Calculated properties

## willemite-II trisilicon tetranitride [I-43d], Ge dopant on a Si site (GeSi), 1 in 12
DFT (PBE) results
substitutional energy: 2.40 eV

## Ta2W (110) [P4/mmm], 9.2 Å film
DFT (PBE) results
work function φ: 4.72 eV